First-principles data

NbS$_8$W$_3$ (Pmm2) was studied in rev-vdW-DF2, where its energy of formation equals -1.02 eV per atom.

Within DFT (LDA), Al5B2N7 (R3m) is found to have a hole mass (harmonic mean over directions) of 0.935 m_e.